First-principles data

crystal, space group, theory, mass per unit volume [g/cm3], decomposition energy ΔE_d (compound minus competing phases) [meV atom⁻¹], cohesive energy per atom [eV atom⁻¹]
CuAu-I ordered InGaAs2, P-4m2, r2SCAN+rVV10, 5.50, 23, 3.33